Computed values

cubic Ga₃AlP₄ (space group No. 215), lithium on the aluminum site (Li_Al), atomically ordered alloy
functional: HSE
d_min(Li–P), q = -2: 2.35 Å
Li displacement from the ideal lattice site, charge state -2: 0.01 Å